DFT results

compound; space group; method; bulk modulus [GPa]
Pt5Al; Cmmm; DFT (PBEsol); 263